calcite-type BO₃Sc (R3̄c), N on the O site | HSE (remark: further charges may be stable) | transition level above valence band (+3/+2): 1.47 eV | transition level below conduction band (+3/+2): 4.83 eV | transition level above valence band (+2/+1): 1.64 eV | transition level below conduction band (+2/+1): 4.66 eV | transition level above valence band (+1/0): 1.81 eV | transition level below conduction band (+1/0): 4.49 eV
α-quartz O₂Si, Al–As defect pair (Al_Si–As_Si) | HSE | transition level above valence band (+1/0): 0.43 eV | transition level below conduction band (+1/0): 7.35 eV | transition level above valence band (0/-2): 5.52 eV | transition level below conduction band (0/-2): 2.27 eV
hexagonal InO₃Y (P6₃cm), Mg on the Y site, site 2a at 0 0 0 | r2SCAN with HSE06 band edges | transition level above valence band (+2/+1): 0.77 eV | transition level below conduction band (+2/+1): 2.80 eV | transition level above valence band (0/-1): 1.17 eV | transition level below conduction band (0/-1): 2.39 eV
GeSiS3 (P21/c), V on Ge's site | HSE | transition level above valence band (+1/0): 0.63 eV | transition level below conduction band (+1/0): 2.27 eV | transition level above valence band (0/-2): 2.41 eV | transition level below conduction band (0/-2): 0.49 eV
BCa₃O₃Sb (P6₃/mmc), H interstitial | HSE | transition level above valence band (+1/-1): 1.28 eV | transition level below conduction band (+1/-1): 1.62 eV
CaO₂Zn (Pna2₁), Li on the Zn site | DD-RSH-CAM | transition level above valence band (+1/-1): 2.12 eV | transition level below conduction band (+1/-1): 3.37 eV
chalcopyrite MgSiP2 (I-42d), P vacancy | DD-RSH-CAM | transition level above valence band (+3/+2): 0.47 eV | transition level below conduction band (+3/+2): 1.71 eV | transition level above valence band (+2/+1): 0.49 eV | transition level below conduction band (+2/+1): 1.69 eV | transition level above valence band (+1/0): 1.24 eV | transition level below conduction band (+1/0): 0.94 eV
monoclinic Ga₂O₃, F–S defect pair (F_O–S_O) | HSE (remark: the host may rearrange around F_O–S_O(+5); F_O–S_O(+5) may not be converged) | transition level above valence band (+5/+3): 0.94 eV | transition level below conduction band (+5/+3): 3.24 eV
sillenite-type Bi₁₂O₂₀Si, Sn on the Bi site | r2SCAN with HSE06 band edges | transition level above valence band (+1/-1): 1.97 eV | transition level below conduction band (+1/-1): 1.64 eV
TbTaO4 (C2/c), Ta vacancy | HSE (remark: 4f levels left out) | transition level above valence band (0/-1): 2.12 eV | transition level below conduction band (0/-1): 3.59 eV | transition level above valence band (-1/-2): 2.56 eV | transition level below conduction band (-1/-2): 3.15 eV | transition level above valence band (-2/-5): 2.64 eV | transition level below conduction band (-2/-5): 3.07 eV
ordered Mg₀.₅Cd₀.₅Se (R3m), Cd-on-Se antisite, site 3a at 0 0 0.88 | HSE (remark: further charges may be stable) | transition level above valence band (+3/+2): 0.03 eV | transition level below conduction band (+3/+2): 2.28 eV | transition level above valence band (+2/0): 1.62 eV | transition level below conduction band (+2/0): 0.69 eV
cubic spinel In₂O₄Zn, Mn on the Zn site | r2SCAN with HSE06 band edges (remark: further charges may be stable; Its formation energy is below zero at every Fermi level, so either the crystal takes up this defect in bulk, or a competing phase that would limit it isn't listed) | transition level above valence band (+3/+2): 0.99 eV | transition level below conduction band (+3/+2): 1.96 eV | transition level above valence band (+2/+1): 1.18 eV | transition level below conduction band (+2/+1): 1.78 eV | transition level above valence band (+1/0): 1.58 eV | transition level below conduction band (+1/0): 1.37 eV
Mg₂O₄Si (Cmc2₁), Al on the Mg site, site 4a at 0 0.36 0.17 | HSE | transition level above valence band (+1/-1): 5.74 eV | transition level below conduction band (+1/-1): 1.01 eV
double perovskite Ba₂MoO₆Zn, K on the Ba site | DD-RSH-CAM | transition level above valence band (+1/0): 1.41 eV | transition level below conduction band (+1/0): 3.09 eV | transition level above valence band (0/-1): 1.68 eV | transition level below conduction band (0/-1): 2.83 eV
O₈ScSe₂V (P2₁/c), O vacancy defect, site 4e at 0.5 0.57 0.97 | r2SCAN with HSE06 band edges | transition level above valence band (-1/-2): 3.55 eV | transition level below conduction band (-1/-2): 0.41 eV
NaCl-type OSr, N on the O site | HSE | transition level above valence band (+1/0): 1.11 eV | transition level below conduction band (+1/0): 3.69 eV | transition level above valence band (0/-1): 2.57 eV | transition level below conduction band (0/-1): 2.22 eV